First-principles data

* CaY2O4 (Cmcm): DFT (LDA) me* 0.81 m_0
* In2SiS3 (P-1), sheet, 3 layers: DFT-HSE06 (remark: doubtful: the k-points may have missed a band edge, or a crossing of bands) me* 0.71 m_0
* MgCdHgZnS4 (I-4, #82): HSEsol me* 0.19 m_0
* ZnS (Cm, #8): DFT-PBEsol me* 0.17 m_0 [expt.: ZnS (phase not stated): electron mass 0.28 m_e (at Γ)]
* CsKCd2Sb2 (P-3m1, #164): DFT-r2SCAN me* 0.04 m_0
* Ba3SrCu2As2O2 (Pm, #6): DFT-r2SCAN (remark: doubtful) me* 0.87 m_0
* Ti3Fe5RuSi3 (Imm2, #44): rev-vdW-DF2 (remark: doubtful: the gap is so narrow that the bands may be inverted) me* 1.65 m_0
* Ba4Mg4Bi2SbAsH4 (Pm): MS-PBEl (remark: doubtful) me* 0.47 m_0
* Ca2HgBr6 (C2/m, #12), atomically thin sheet, 4 layers: rVV10 me* 0.40 m_0
* Ca2SnTe3 (Immm, #71): DFT-r2SCAN me* 0.13 m_0
* MgAgCl3 (P-31m, #162): DFT (LDA) me* 0.41 m_0
* SrSn5Te6 (C2/m, #12): HISS me* 0.14 m_0
* Sr4Sb2O (I4mm, #107): DFT-PBEsol me* 0.20 m_0
* CaCd2TeO6 (R3): DFT-r2SCAN me* 0.31 m_0
* MgBe2Zn2S5 (R3m, #160): DFT-HSE06 me* 0.42 m_0
* ordered Sn0.25Si0.75Se2 (C2, #5): BEEF-vdW (remark: doubtful) me* 0.42 m_0
* Cs2BaCd2S4 (C2/m, #12): DFT-PBEsol me* 0.28 m_0
* ordered InTe0.5Se0.5 (P63mc, #186), atomically thin sheet, 1 layer: r²SCAN+D3(BJ) me* 0.19 m_0
* CsZnAgS2 (Cmme, #67): r²SCAN-L me* 0.39 m_0
* CsKAgSb (Ama2, #40): r²SCAN+D3(BJ) me* 0.69 m_0
* KLaZr2O6 (I-42m): DFT-r2SCAN me* 3.86 m_0
* Rb2MgClBr3 (Immm, #71): DFT-HSE06 me* 0.36 m_0
* AgZnPS4 (I-4, #82): DFT-HSE06 me* 0.32 m_0
* Sn4PtS3Se7 (Cm, #8): DFT-r2SCAN (remark: doubtful: differences from other cells or methods may come from unequal k-meshes, smearings or other settings) me* 0.64 m_0